r2SCAN ΔSCF predicts that a metal with a share of the trapped electrons at an O vacancy holding one H (charge -1; with two electrons trapped on metals) in non-crystalline InGaZnO4 formed by cooling at 270 kelvin per picosecond (remark: not checked against measurements; a learned potential made the glass; without the cell's charged background, about 0.2 eV higher per unit of positive charge; most sites may ionize in a larger cell; most sites include a lasting rearrangement of the glass; most sites are probably less stable than at charge +1) has a core-level Zn 2p binding-energy shift (relative to its element's mean in the defect-free film, mean over 11 sites where that is Zn) of -0.06 eV, a core-level Zn 2p binding-energy shift (relative to its element's mean in the defect-free film, lowest of 11 sites where that is Zn) of -1.06 eV and a core-level Zn 2p binding-energy shift (relative to its element's mean in the defect-free film, highest of 11 sites where that is Zn) of 0.54 eV.

r2SCAN ΔSCF gives a Zn atom (neighbours O at 1.86, 1.90, 1.99 and 2.21 Å; nearest metal Zn at 2.68 Å; 2.4 Å from the defect) at interstitial H (charge +1; as a hydroxyl; nearest metals Zn at 2.4 Å, Zn at 2.4 Å, Zn at 2.4 Å, Zn at 2.7 Å and Ga at 2.7 Å) in a-GaZnO (Ga:Zn = 1:1) (remark: not checked against measurements; a learned potential made the glass; without the cell's charged background, about 0.2 eV higher per unit of positive charge) a core-level Zn 2p binding-energy shift (relative to its element's mean in the defect-free film) of 0.23 eV.

r2SCAN ΔSCF gives a Zn atom (neighbours O at 1.96, 1.97 and 2.06 Å; H at 1.82 Å; nearest metal Ga at 2.97 Å; 1.82 Å from the defect) at an O vacancy with one H 2.5 Å away (charge -1; as H on metal; the missing O was bonded to 2 In, 1 Ga and 1 Zn; the metals nearest to the vacant site are In at 1.6 Å, Ga at 1.7 Å, Zn at 2.3 Å, In at 2.6 Å and In at 3.5 Å) in amorphous 2:3:1 indium-gallium-zinc oxide (remark: not checked against measurements; a learned potential made the glass; metals trap two of the electrons, and in HSE06 such forms are almost never as stable as charge +1; without the cell's charged background, about 0.2 eV higher per unit of positive charge) a core-level Zn 2p binding-energy shift (relative to its element's mean in the defect-free film) of 0.30 eV.

r2SCAN ΔSCF predicts that a Zn atom (with a share of the trapped electrons; neighbours O at 1.97, 2.11 and 2.15 Å; nearest metal Ga at 2.58 Å; 1.71 Å from the defect) at an O vacancy holding one H (charge -1; as H on metal; the missing O was bonded to 1 In, 1 Ga and 1 Zn; nearest metals Ga at 1.6 Å, Zn at 1.7 Å, In at 2.5 Å, Zn at 3.2 Å and Ga at 3.2 Å) in amorphous 1:2:1 indium-gallium-zinc oxide (remark: not checked against measurements; a learned potential made the glass; metals trap two of the electrons, and in HSE06 such forms are almost never as stable as charge +1; without the cell's charged background, about 0.2 eV higher per unit of positive charge) has a core-level Zn 2p binding-energy shift (relative to its element's mean in the defect-free film) of -0.19 eV.

HSE06 ΔSCF on r2SCAN geometries predicts that a Zn atom (with a share of the trapped electrons; neighbours O at 1.98, 2.02 and 2.10 Å; nearest metal In at 2.72 Å; 4.08 Å from the defect) at interstitial H (charge -1; as a hydroxyl; nearest metals Zn at 2.5 Å, Zn at 2.6 Å, Zn at 2.7 Å, In at 2.9 Å and Zn at 3.2 Å) in a-InZnO (In:Zn = 1:1) (remark: not checked against measurements; a learned potential made the glass; it may ionize in a larger cell; metals trap two of the electrons, and in HSE06 such forms are almost never as stable as charge +1; without the cell's charged background, about 0.2 eV higher per unit of positive charge) has a core-level Zn 2p binding-energy shift (relative to its element's mean in the defect-free film) of -0.31 eV.

PBEsol ΔSCF on HSE06 geometries predicts that a Zn atom (bonded to 3 O at 1.93 to 2.09 Å and 1 N at 1.95 Å; bonded to the added N; 1.4 Å into the amorphous InGaZnO4 from the interface) at an O vacancy with added N (charge -1; 2.2 Å into the amorphous InGaZnO4 from the interface) in a stack of SiO2 on InGaZnO4 (both amorphous, model 2) (remark: atoms' shifts narrowly missed their lab check; one small model of the interface; includes a wider rearrangement of the stack) has a core-level Zn 2p binding-energy shift (relative to the mean line inside the amorphous InGaZnO4 without the defect) of -0.15 eV, an initial-state part of the Zn 2p shift (relative to the mean line inside the amorphous InGaZnO4 without the defect) of -0.14 eV and a final-state (screening) part of the Zn 2p shift (relative to the mean line inside the amorphous InGaZnO4 without the defect) of -0.01 eV.

HSE06 ΔSCF on r2SCAN geometries predicts that the nearest metal to an H on metal at an O vacancy holding one H (charge -1; with two electrons trapped on metals) in amorphous 3:1:1 indium-gallium-zinc oxide (remark: not checked against measurements; a learned potential made the glass; without the cell's charged background, about 0.2 eV higher per unit of positive charge; most sites may ionize in a larger cell; some sites aren't minima in HSE06; some sites include a lasting rearrangement of the glass; most sites are probably less stable than at charge +1) has a core-level Zn 2p binding-energy shift (relative to its element's mean in the defect-free film, mean over 14 sites where that is Zn) of -0.02 eV, a core-level Zn 2p binding-energy shift (relative to its element's mean in the defect-free film, lowest of 14 sites where that is Zn) of -0.35 eV, a core-level Zn 2p binding-energy shift (relative to its element's mean in the defect-free film, highest of 14 sites where that is Zn) of 0.90 eV, a core-level Zn 2p binding-energy shift (relative to its element's mean in the defect-free film, mean over the 9 sites where it's bonded to 3 O and 1 H) of -0.01 eV and a core-level Zn 2p binding-energy shift (relative to its element's mean in the defect-free film, mean over the 4 sites where it's bonded to 4 O and 1 H) of -0.05 eV.

LAK ΔSCF on r2SCAN geometries predicts that a Zn atom (neighbours O at 1.80, 1.86 and 2.05 Å; nearest metal Zn at 3.01 Å; 2.32 Å from the defect) at an O vacancy (charge +2; the missing O was bonded to 1 In and 3 Zn; nearest metals Zn at 2.3 Å, Zn at 2.3 Å, Zn at 2.5 Å, In at 2.5 Å and Zn at 3.1 Å) in a-InZnO (In:Zn = 1:3) (remark: not checked against measurements; a learned potential made the glass; includes a lasting rearrangement of the glass; without the cell's charged background, about 0.2 eV higher per unit of positive charge) has a core-level Zn 2p binding-energy shift (relative to its element's mean in the defect-free film) of 0.51 eV.